Computed values

With AM05, we obtain for a neutral Si vacancy (site 1 of 8) in Si4CGe3 in Pm (32-atom cell, from the pure elements) (remark: doubtful: it includes the strain energy of another functional's geometry) a formation energy of 1.81 eV.

With DFT (LDA), we obtain for a neutral Hg-on-Zn antisite in ordered Hg0.5Zn0.5S in No. 156 (relative to the pure elements, supercell of 36 atoms) (remark: doubtful: it includes the strain energy of another functional's geometry) a formation energy of 1.06 eV.

Calculations on a neutral Si-on-C antisite in Si2CGe in No. 115 (relative to the pure elements, supercell of 32 atoms) with PET-MAD-S 1.6 (machine-learned potential) yield a formation energy of -0.30 eV.

Calculations on a neutral Al-site vacancy (next to 3 As and 1 P) in Al3PAs2 in No. 44 (relative to the pure elements, supercell of 30 atoms) with MACE-MPA-0 (machine-learned potential) yield a formation energy of 3.62 eV.

With DFT-PBEsol, we obtain for a neutral C-site vacancy in antiperovskite Y3TlC in No. 221 (relative to the pure elements, supercell of 40 atoms) a formation energy of 1.33 eV.

Calculations on a neutral In-on-As antisite (next to 3 Al and 1 In) in In3GaAlAs5 in Cm (30-atom cell, from the pure elements) with DFT (LDA) (remark: doubtful: it includes the strain energy of another functional's geometry) yield a formation energy of 2.38 eV.

Calculations on a neutral Al-site vacancy (site 3 of 5) in TiCuAl4 in No. 65 (relative to the pure elements, supercell of 24 atoms) with DFT-PBE yield a formation energy of 0.62 eV.

Calculations on a neutral Mo-site vacancy (site 2 of 2) in delta-molybdenum mononitride in No. 186 (32-site supercell, μ_N at the N-rich limit) with PET-MAD-S 1.6 (machine-learned potential) yield a formation energy of -0.24 eV.

With SevenNet-0 (machine-learned potential), we obtain for a neutral Pd-on-Au antisite in Cu3Au-type PdAu3 (32-site supercell, μ_Au at the Au-rich limit) a formation energy of 0.26 eV.

Calculations on a neutral O-site vacancy (next to 4 Al) in Al4SnO8 in No. 12 (relative to the pure elements, supercell of 39 atoms) with PBE+D3 (remark: doubtful: it includes the strain energy of another functional's geometry) yield a formation energy of 6.68 eV.

With DFT-PBE, we obtain for a neutral Ag vacancy in Ag in Fm-3m (27-atom cell, from the pure elements) (remark: doubtful) a formation energy of 0.67 eV. When Ag (fcc, Fm-3m) is measured, the vacancy formation energy is 1.1 eV.

Calculations on a neutral Al vacancy (site 2 of 2) in InGaAl2N4 in P2221 (32-atom cell, from the pure elements) with PBE+D4 (remark: doubtful: it includes the strain energy of another functional's geometry) yield a formation energy of 9.07 eV.

With PBE+D3(BJ), we obtain for a neutral S vacancy in ZrS2 in P-3m1 (under -4.5% of biaxial strain in the (0001) plane, 27-atom cell, S-rich) a formation energy of 3.19 eV.

With DFT-PBEsol, we obtain for the neutral Te self-interstitial in CdMnTe2 in No. 8 (relative to the pure elements, supercell of 32 atoms) a formation energy of 1.10 eV.

With SCAN, we obtain for a neutral V-on-Ta antisite in TaVN in P4/nmm (24-atom cell, from the pure elements) (remark: doubtful: it includes the strain energy of another functional's geometry) a formation energy of 0.27 eV.

Calculations on a neutral B interstitial in MoAl12 in Im-3 (26-atom cell, Mo-rich) with DFT (r2SCAN) (remark: doubtful: it includes the strain energy of another functional's geometry) yield a formation energy of 0.73 eV.

Calculations on a neutral Al vacancy (site 2 of 2) in Al4C3 in C2/m (under +1.2% of biaxial strain in the (11-20) plane, 28-atom cell, Al-rich) with DFT-PBE yield a formation energy of 4.47 eV.

With PW91, we obtain for a neutral Cu interstitial in MoSi3C4 in P3m1 (32-atom cell, from the pure elements) (remark: doubtful: it includes the strain energy of another functional's geometry) a formation energy of 3.10 eV.

Calculations on a neutral Al vacancy (site 2 of 3) in Zn2GaAl3O8 in Cm (28-atom cell, from the pure elements) with DFT (LDA) yield a formation energy of 11.39 eV.

Calculations on the neutral Zr self-interstitial in Zr2InC MAX phase (relative to the pure elements, supercell of 32 atoms) with DFT (r2SCAN) yield a formation energy of 3.85 eV.

With PBEsol+D3, we obtain for a neutral In vacancy (site 1 of 3) in In3GaO6 in R3 (40-atom cell, from the pure elements) (remark: doubtful: it includes the strain energy of another functional's geometry) a formation energy of 8.62 eV.

With SevenNet-0 (machine-learned potential), we obtain for a neutral As-on-P antisite in CuPt-ordered GaP0.5As0.5 (relative to the pure elements, supercell of 28 atoms) a formation energy of 0.16 eV.

With r2SCAN+D3(BJ)-ATM, we obtain for a neutral Mo-site vacancy in NbWMo in No. 156 (relative to the pure elements, supercell of 27 atoms) (remark: doubtful: it includes the strain energy of another functional's geometry) a formation energy of 4.44 eV.

With DFT-PBEsol, we obtain for a neutral As-on-Fe antisite in loellingite iron diarsenide (24-site supercell, μ_Fe at the Fe-rich limit) a formation energy of 4.29 eV.